Mo2N(001) grown on SrO2(001) | r2SCAN+rVV10 (remark: this method failed a lab check: work of separation) | work of separation W_sep: 4.23 J/m²
junction between Ge and MgSSe (6.25% Se) (substrate: GaAs(110)) | HSE06 with spin–orbit coupling | VBO (first layer − the second layer): 3.15 eV | calculated band gap of the first layer: 0.711 eV | calculated band gap of the second layer: 4.34 eV
MoSe2/InSe bilayer | r2SCAN+rVV10 with HSE06 band edges | CBO (top layer − the bottom layer): 0.227 eV
t-ZrO2(100) grown on TiO2(112) [I4_1/amd] | r2SCAN+rVV10 | work of separation W_sep: 1.21 J/m² | minimum atom–atom distance between film and substrate: 1.72 Å | interface dipole (ID): -1.10 eV
Fm-3m BaF2(111) on C2/c GdNbO4(010) | r2SCAN+rVV10 | work of separation W_sep: 0.751 J/m² | minimum atom–atom distance between film and substrate: 2.22 Å | interface dipole (ID): -1.16 eV
MgO(100) grown on OsSb2(110), lattice match 3 | r2SCAN+rVV10 | work of separation W_sep: 0.404 J/m² | minimum atom–atom distance between film and substrate: 3.00 Å | interface dipole (ID): -0.395 eV
t-ZrO2(001)/BiOF(001) junction | r2SCAN+rVV10 with HSE06 band edges | VBO (film − the substrate): -0.135 eV | CBO (film − the substrate): 1.35 eV
Pbcn FeAl3Si2(001) on Pm-3m SrTiO3(100) | r2SCAN+rVV10 | minimum atom–atom distance between film and substrate: 1.77 Å | interface dipole (ID): 0.447 eV
BaAl2Te4(100)/Ca4P2O(001) junction | r2SCAN+rVV10 with HSE06 band edges | VBO (film − the substrate): -1.42 eV | CBO (film − the substrate): -1.44 eV
Ru(0001) grown on CaGa4O7(100) | r2SCAN+rVV10 | minimum atom–atom distance between film and substrate: 2.04 Å | interface dipole (ID): -0.430 eV
TaC(100) grown on MgO(100) | r2SCAN+rVV10 (remark: this method failed a lab check: work of separation) | work of separation W_sep: 0.561 J/m²
TiVO3 in R-3, partner: Au(111) | r2SCAN | adhesion work on the Au(111) surface (r2SCAN meta-GGA): 1.11 J/m² | wetting ratio with the gold (111) surface calculated using the r²SCAN meta-GGA: 0.64 | interfacial energy with Au(111) (r2SCAN): 1.30 J/m²